First-principles data

According to HSE06 on r2SCAN geometries, an O atom (bonded to 1 In and 3 Zn; 2.48 Å from the defect) at interstitial H (charge -1; as H on metal; nearest metals Zn at 1.6 Å, Zn at 1.7 Å, Zn at 2.7 Å, In at 2.9 Å and Zn at 3.2 Å) in amorphous In-Zn oxide (In:Zn = 1:3) (remark: such values missed their lab check; a learned potential made the glass; usually not the lowest form at this charge; includes a lasting rearrangement of the glass) has a C_Q(¹⁷O) of -1.44 MHz. At the LAK on r2SCAN geometries level, an O atom (bonded to 2 Ga and 1 Zn; 3.44 Å from the defect) at interstitial H (charge +1; as a hydroxyl; nearest metals Ga at 2.3 Å, Zn at 2.3 Å, Ga at 2.4 Å, Ga at 2.5 Å and In at 2.8 Å) in amorphous In-Ga-Zn oxide (In:Ga:Zn = 1:4:1) (remark: such values missed their lab check; a learned potential made the glass) shows a C_Q(¹⁷O) of 5.88 MHz. According to LAK on r2SCAN geometries, an O atom (neighbours In at 2.08 Å (which has 4 O), In at 2.20 Å (5 O), In at 2.23 Å (5 O), In at 2.23 Å (6 O); 2.69 Å from the defect) at an O vacancy holding one H (charge +1; as H on metal; the missing O was bonded to 2 In and 2 Zn; nearest metals Zn at 1.9 Å, In at 2.2 Å, In at 2.3 Å, Zn at 2.7 Å and In at 3.8 Å) in non-crystalline In-Zn oxide of metal composition In:Zn = 5:1 (remark: such values missed their lab check; a learned potential made the glass) has a C_Q(¹⁷O) of 1.69 MHz and an asymmetry η_Q of the quadrupole coupling tensor of 0.72. According to DFT-r2SCAN, an O atom (bonded to 1 In, 1 Ga and 1 Zn; 3.56 Å from the defect) at an O vacancy (charge 0; the missing O was bonded to 3 In; nearest metals In at 1.9 Å, In at 1.9 Å, In at 2.5 Å, In at 3.0 Å and Ga at 3.4 Å) in amorphous multicomponent oxide with In, Ga and Zn cations in a mole ratio of 3:2:1 (remark: such values missed their lab check; a learned potential made the glass) has a C_Q(¹⁷O) of 6.21 MHz and an asymmetry η_Q of the quadrupole coupling tensor of 0.26. According to DFT-r2SCAN, an O atom (bonded to 2 Ga and 1 Zn; 3.17 Å from the defect) at interstitial H (charge +1; as a hydroxyl; nearest metals Ga at 2.4 Å, Ga at 2.5 Å, Ga at 2.5 Å, Zn at 3.0 Å and Ga at 3.1 Å) in non-crystalline Ga-Zn oxide of metal composition Ga:Zn = 5:1 (remark: such values missed their lab check; a learned potential made the glass; the sign means little, as η is near 1) has a C_Q(¹⁷O) of 4.57 MHz and an asymmetry η_Q of the quadrupole coupling tensor of 0.95. According to HSE06 on r2SCAN geometries, an O atom (bonded to 2 Ga; 1.63 Å from the defect) at interstitial H (charge +1; as a hydroxyl; nearest metals Ga at 2.2 Å, Ga at 2.4 Å, Ga at 2.7 Å, Ga at 2.7 Å and Ga at 2.8 Å) in non-crystalline In-Ga oxide of metal composition In:Ga = 1:2 (remark: such values missed their lab check; a learned potential made the glass; includes a lasting rearrangement of the glass) has a C_Q(¹⁷O) of -5.63 MHz. According to LAK on r2SCAN geometries, an O atom (bonded to 3 Ga; 3.36 Å from the defect) at an O vacancy (charge +2; the missing O was bonded to 2 Ga and 1 Zn; nearest metals Zn at 1.9 Å, Ga at 1.9 Å, Ga at 3.0 Å, Zn at 3.3 Å and Ga at 3.5 Å) in amorphous Ga-Zn oxide (Ga:Zn = 2:1) (remark: such values missed their lab check; a learned potential made the glass) has a C_Q(¹⁷O) of 4.60 MHz. According to HSE06 on r2SCAN geometries, an O atom (bonded to 2 In and 1 Ga; 1.80 Å from the defect) at interstitial H (charge +1; as a hydroxyl; nearest metals Ga at 2.4 Å, In at 2.6 Å, Zn at 2.9 Å, In at 3.1 Å and In at 3.2 Å) in amorphous multicomponent oxide with In, Ga and Zn cations in a mole ratio of 5:1:6 (remark: such values missed their lab check; a learned potential made the glass) has a C_Q(¹⁷O) of 4.25 MHz. According to HSE06 on r2SCAN geometries, an O atom (bonded to 3 Ga; 2.84 Å from the defect) at an O vacancy holding one H (charge +1; as H on metal; the missing O was bonded to 3 Ga; nearest metals Ga at 1.9 Å, Ga at 2.1 Å, Ga at 2.1 Å, Ga at 3.0 Å and Ga at 3.2 Å) in amorphous Ga2O3 (remark: such values missed their lab check; a learned potential made the glass) has a C_Q(¹⁷O) of 5.73 MHz. At the DFT-r2SCAN level, an O atom (bonded to 4 Zn; 3.80 Å from the defect) at interstitial H (charge -1; as a hydroxyl; nearest metals Zn at 2.5 Å, Zn at 2.5 Å, Zn at 2.5 Å, Zn at 2.8 Å and Ga at 3.2 Å) in amorphous multicomponent oxide with In, Ga and Zn cations in a mole ratio of 1:1:4 (remark: such values missed their lab check; a learned potential made the glass; it may ionize in a larger cell; metals trap two of the electrons, and in HSE06 such forms are almost never as stable as charge +1) shows a C_Q(¹⁷O) of 1.95 MHz and an asymmetry η_Q of the quadrupole coupling tensor of 0.12. At the LAK on r2SCAN geometries level, an O atom (bonded to 3 Ga at 1.83 to 2.00 Å) in non-crystalline In-Ga oxide of metal composition In:Ga = 1:5 (defect-free, quenched sample 3) (remark: such values missed their lab check; a learned potential made the glass) shows a C_Q(¹⁷O) of 3.97 MHz. According to HSE06 on r2SCAN geometries, an O atom (bonded to 3 Ga; 3.74 Å from the defect) at interstitial H (charge -1; as a hydroxyl; nearest metals Ga at 2.6 Å, Ga at 2.6 Å, Ga at 2.8 Å, Ga at 3.4 Å and Zn at 3.4 Å) in amorphous multicomponent oxide with In, Ga and Zn cations in a mole ratio of 2:3:1 (remark: such values missed their lab check; a learned potential made the glass; it may ionize in a larger cell; metals trap two of the electrons, and in HSE06 such forms are almost never as stable as charge +1) has a C_Q(¹⁷O) of 5.88 MHz. According to HSE06 on r2SCAN geometries, an O atom (bonded to 2 In and 2 Zn; 2.84 Å from the defect) at an O vacancy holding two H (charge 0; as two H on metals; the missing O was bonded to 1 In and 2 Zn; nearest metals Zn at 2.0 Å, In at 2.1 Å, Zn at 2.3 Å, In at 3.4 Å and In at 3.4 Å) in non-crystalline In-Zn oxide of metal composition In:Zn = 2:1 (remark: such values missed their lab check; a learned potential made the glass) has a C_Q(¹⁷O) of -2.13 MHz. At the LAK on r2SCAN geometries level, an O atom (bonded to 3 In at 2.11 Å) in amorphous multicomponent oxide with In, Ga and Zn cations in a mole ratio of 4:1:1 (defect-free, quenched sample 5) (remark: such values missed their lab check; a learned potential made the glass) shows a C_Q(¹⁷O) of 3.20 MHz. According to LAK on r2SCAN geometries, an O atom (bonded to 2 In and 1 Zn; 3.92 Å from the defect) at an O vacancy with one H 3.9 Å away (charge -1; as H on metal; the missing O was bonded to 2 In and 1 Zn; the metals nearest to the vacant site are Ga at 1.1 Å, Zn at 1.8 Å, Zn at 2.0 Å, In at 3.3 Å and Zn at 3.4 Å) in amorphous multicomponent oxide with In, Ga and Zn cations in a mole ratio of 3:1:1 (remark: such values missed their lab check; a learned potential made the glass; it may ionize in a larger cell; metals trap two of the electrons, and in HSE06 such forms are almost never as stable as charge +1) has a C_Q(¹⁷O) of 4.36 MHz. At the LAK on r2SCAN geometries level, an O atom (bonded to 1 In, 1 Ga and 1 Zn; 2.78 Å from the defect) at an O vacancy (charge 0; the missing O was bonded to 2 Ga and 1 Zn; nearest metals Ga at 1.7 Å, Ga at 1.7 Å, Zn at 2.8 Å, Ga at 3.2 Å and Ga at 3.3 Å) in amorphous In-Ga-Zn oxide (In:Ga:Zn = 1:3:2) (remark: such values missed their lab check; a learned potential made the glass) shows a C_Q(¹⁷O) of 4.78 MHz.